Simulation summary

β-gallium(III) oxide, Ga vacancy, on the Ga site with 4 O neighbours at a mean 1.84 Å, net spin 3 μB at charge +2 and 2 μB at charge +1 by DD-r2SCAN (remark: the same atoms are lower as another defect; the spin is unsure) → (2+/+) charge transition level above the VBM 1.09 eV, (2+/+) charge transition level below the CBM 4.45 eV
TaSi2 (P6422), (10-12) surface, outer planes as cut: Si2/Si/TaSi/Ta at depths of 0.0/0.5/0.9/1.3 Å by r2SCAN+rVV10//rev-vdW-DF2 (remark: not checked against measurements) → work function φ 4.89 eV; vs experimental value: TaSi2 (P6222): work function 4.71 eV (298 K)
scission of surface-bound RhH(PF₃)₂ into surface-bound RhH(PF₃) and PF₃ on Rh(111) by rev-vdW-DF2 → transition-state Rh–F bond length for the bond being broken 2.73 Å, abs(ν_imag) at the TS, rigid slab 36 cm-1, Bader charge on the adsorbate in the transition state (net) 0.01 e, zero-point energy correction to the forward activation energy -0.04 eV
stack of Al2O3 on In-terminated InP(001), interface 2, the lower cation-terminated (001) face of InP against Al2O3 by r2SCAN (remark: one small model of the interface; the same calculation in HSE06 missed its lab check) → valence-band offset between InP and amorphous Al₂O₃, positive when the InP VBM is higher 0.76 eV, conduction band minimum of amorphous Al₂O₃ relative to the InP conduction band minimum 2.61 eV
W(110)/a-HfO₂/W(110) MIM structure with 6.2 added oxygen atoms per nm², O atom (bonded to 4 Hf at 2.09 to 2.26 Å; 3.6 Å into the amorphous HfO2 from the electrode's outer plane) in a stack by r2SCAN ΔSCF (remark: atoms' shifts narrowly missed their lab check; one small model of the interface; the stack has a lower, rebuilt form; the oxide's binding energies are probably too high) → O 1s core-level binding energy referenced to EF and calibrated against one experimental peak 531.15 eV
the Rh adatom on Rh/Si-terminated MnP-type RhSi(101), top atoms shifted to the lowest form found in the cut's own cell by PBEsol + transition-state theory with r2SCAN vibrations (remark: the same calculation in r2SCAN missed its lab check on pure metals' adatoms) → decimal logarithm of the defect diffusivity in cm²/s for surface migration across [010] at 300 °C -14.1, log10 surface mass diffusivity δD [cm³/s], stoichiometric crystal, across [010], 100 °C -45.3, log10 surface mass diffusivity δD [cm³/s], stoichiometric crystal, across [010], 300 °C -32.5, log10 surface mass diffusivity δD [cm³/s], stoichiometric crystal, across [010], 400 °C -29.0
H/Si₀.₅Ge₀.₅(100)-(2×1) at a coverage of one H on each dimer atom, etch step (*Ge)(*Si)SiH2 + H(g) → (*Ge)SiH3 + *Si• (H• breaking the Si-Si back bond; once the site has reacted with 1 H2), at a site with one Si that starts bonded to H at 1.49, H at 1.49, Si at 2.35 and Ge at 2.39 Å, whose 2.35 Å bond breaks, 1.22 nm² cell by HSE06-D3(BJ)//r2SCAN+rVV10 (remark: not checked against measurements; one random arrangement of the alloy) → energy of reaction (infinitely separated reactants to product) -1.04 eV
clean Mo(110) surface, O atom (bonded to H and C, and to 2 Mo of the surface) of intact adsorbed hexafluoroacetylacetone (enol), coverage 0.89 per nm² by RPBE ΔSCF on r2SCAN+rVV10 geometries (remark: its lab check passed, but had no case like this) → O 1s core-level binding energy relative to EF (calibrated against one experimental peak) 533.82 eV
gaseous N2F4, name: tetrafluorohydrazine by ωB97X-D3(BJ) → net charge on each F atom from Hirshfeld population analysis -0.03 e, net charge on each N atom from Hirshfeld population analysis 0.08 e
one Nb atom on free-standing monolayer 1H-WSe2 with one W vacancy, where it lands from below by r2SCAN+rVV10 → Bader effective charge of Nb, positive for electron loss 1.23 e, Hirshfeld-partitioned spin magnetization on Nb 1.80 Bohr magnetons, total spin moment of the cell 1 Bohr magnetons, d_min(Nb–Se) 2.40 Å
cyclo[C(CH₂CH₃)(SiH₂)CHCHCHCH]* decomposition to adsorbed ethylcyclopentadienyl and SiH₂* over Si-terminated NiSi₂(111) by rev-vdW-DF2 → transition-state C–Si bond length for the bond being broken 2.22 Å, abs(ν_imag) at the TS, rigid slab 265 cm-1, Bader charge on the adsorbate in the transition state (net) -1.00 e, zero-point energy correction to the forward activation energy -0.05 eV
Langmuir–Hinshelwood reaction of NH₃* with O* yielding NH₂* and OH* on N-terminated epsilon-TaN(101̄1) by harmonic transition-state theory on rev-vdW-DF2 (remark: this method missed its lab check on barriers) → log₁₀(k1/s⁻¹), forward step, per site with θ = 1 for each adsorbed reactant, T = 200 °C 4.4, log₁₀(k1/s⁻¹), forward step, per site with θ = 1 for each adsorbed reactant, T = 300 °C 5.8, log₁₀(k1/s⁻¹), forward step, per site with θ = 1 for each adsorbed reactant, T = 400 °C 6.7, log10 of the reverse rate constant in s⁻¹ at 300 °C, per site at unit coverages 5.2
non-crystalline InGaZnO₄, Zn atom (bonded to 4 O; 3.18 Å from the defect) at interstitial H (charge -1; as H on metal; nearest metals Zn at 1.7 Å, In at 1.8 Å, Zn at 2.8 Å, In at 2.8 Å and Ga at 2.9 Å) by HSE06 on r2SCAN geometries (remark: such values missed their lab check; a learned potential made the glass; usually not the lowest form at this charge) → C_Q (e²qQ/h) of ⁶⁷Zn 12.7 MHz
InAs (F-43m), P on As's site at the intrinsic stacking fault on (111), charge 0, relative to its site in the bulk by PBEsol on rescaled r2SCAN geometries (VASP) (remark: not checked against measurements) → relative defect energy ΔE at a hexagonal (h) site 0.4 Å from the fault mid-plane towards the anion-polar face -0.001 eV, E_seg (hexagonal stacking, 3.1 Å from the fault midplane toward the cation face) 0.000 eV, segregation energy E_seg (negative if favorable) in locally cubic stacking, 4.0 Å from the fault center on the anion-face side -0.001 eV
4H-SiC(0001), with one H on each top Si atom, after adsorbing 12.2 O per nm², removal of one surface atom as Si(g), 0.98 nm² cell by HSE06//r2SCAN+rVV10 (remark: not checked against measurements; a rebuilt layer, which a real surface needn't reach; an upper bound; on the hexagonally stacked one of this polytype's two terraces) → lowest removal energy found among the sites, with any ligands supplied by the surface 12.84 eV
h-BN (P63/mmc), Ba on B's site by HSE06 (remark: not checked against measurements) → ZPL of the conduction-band-to-defect transition (initial charge state 0) 3.42 eV, E_rel (e⁻ capture at q = 0) 0.63 eV, mean energy of the phonons coupled to electron capture by a center of charge 0 111 meV, classical barrier for electron capture by multiphonon emission at a center of charge 0 3.08 eV, vertical emission energy for radiative electron capture by the 0 state 2.79 eV, free-to-bound emission linewidth at 300 K (electron capture in charge state 0) 0.63 eV
tetragonal copper dialuminide (#140), V_Cu–N complex, N next to 4 Al by r2SCAN → lowest of the three local vibrational mode energies of N (host atoms fixed) 64 meV, second-lowest of the three local vibrational mode energies of N (host atoms fixed) 67 meV, highest of the three localised-mode energies of nitrogen (frozen host) 77 meV
amorphous oxide with a metal composition of In:Ga:Zn = 5:1:6, O atom (bonded to 1 In and 3 Zn; 2.89 Å from the defect) at an O vacancy (charge +2; the missing O was bonded to 1 In, 1 Ga and 2 Zn; nearest metals In at 2.2 Å, Zn at 2.6 Å, Zn at 2.8 Å, Ga at 2.9 Å and Zn at 3.0 Å) by HSE06 on r2SCAN geometries (remark: such values missed their lab check; a learned potential made the glass; the structure isn't a minimum in HSE06) → ¹⁷O quadrupolar coupling constant C_Q -1.92 MHz
amorphous oxide with a metal composition of In:Ga:Zn = 2:1:1, O atom (bonded to 1 In, 1 Ga and 1 Zn; 2.45 Å from the defect) at interstitial H (charge +1; as a hydroxyl; nearest metals Zn at 2.6 Å, In at 2.6 Å, In at 2.6 Å, Zn at 3.0 Å and Ga at 3.0 Å) by HSE06 on r2SCAN geometries (remark: such values missed their lab check; a learned potential made the glass) → ¹⁷O quadrupolar coupling constant C_Q 5.52 MHz
gas-phase reaction Al(CH3CH(CH3)O)(CH3)2 + SiH(OSiH3)3 → Al(Si(OSiH3)3)(CH3)2 + CH3CH(CH3)OH, second reactant: a molecular model of a hydride; surface modeled: silica by transition-state theory with Eckart tunneling on r2SCAN-D4//ωB97X-D3(BJ) (remark: not checked against measurements; another of the model's groups binds in the highest saddle, which may lie too low) → log10 rate constant (cm3 molecule-1 s-1, 100 °C, high-P limit) -33.1, log10 rate constant (cm3 molecule-1 s-1, 200 °C, high-P limit) -29.6, log10 rate constant (cm3 molecule-1 s-1, 300 °C, high-P limit) -27.3, log10 rate constant (cm3 molecule-1 s-1, 400 °C, high-P limit) -25.6
the aqueous cleavage of the Si-N bond of SiCl(OH)2-NHSiH3 (a cluster model of nitride with leftover Cl) by water, 3 further explicit waters, in pure water, associative path by ωB97M-V/C-PCM//B3LYP-D4 (remark: this method missed its lab check; ωB97M-V's Si-N barriers are far below those from measured etch rates) → Gibbs free energy barrier at 25 °C (largest rise from the reactants or any preceding minimum) 60.5 kJ mol⁻¹, log10(k_Eyring/s⁻¹) per bond at 25 °C in pure water 2.2
amorphous oxide with a metal composition of In:Ga:Zn = 10:1:1, O atom (bonded to 3 In and 1 Zn; 2.91 Å from the defect) at interstitial H (charge +1; as a hydroxyl; nearest metals In at 2.6 Å, In at 2.6 Å, Ga at 2.7 Å, In at 3.1 Å and Zn at 3.2 Å) by r2SCAN (remark: not checked against measurements; a learned potential made the glass; without the cell's charged background, about 0.2 eV higher per unit of positive charge; with the core hole its sign may differ) → initial-state oxygen 1s core-electron binding energy minus its mean value in the film without defects 0.49 eV, O 1s BE shift (initial state only, same atom, defective minus pristine) -0.04 eV
W adsorbed on free-standing single-layer 2H-MoTe₂ by rev-vdW-DF2 (remark: the same atoms are lower as another defect; not checked against measurements) → binding energy of the free neutral atom to the sheet (positive if bound) 1.76 eV
the reaction CH3NCH2* + O* → CH3NCH* + OH* on W(110) by harmonic transition-state theory on RPBE//rev-vdW-DF2 → log₁₀(k1/s⁻¹), forward step, per site with θ = 1 for each adsorbed reactant, T = 200 °C -3.4, log₁₀(k1/s⁻¹), forward step, per site with θ = 1 for each adsorbed reactant, T = 300 °C -0.5, log₁₀(k1/s⁻¹), forward step, per site with θ = 1 for each adsorbed reactant, T = 400 °C 1.5, log10 of the reverse rate constant in s⁻¹ at 300 °C, per site at unit coverages 4.6